Q: What does SevenNet-0 (machine-learned potential) give for K2La2Si3CO12 (space group Pm) (remark: doubtful: the cell and its end members may not have kept one structure)?
A: The alloy formation enthalpy from the Pmn21 parent compounds KLaC2O6 and KLaSi2O6 is 1.204 meV per atom.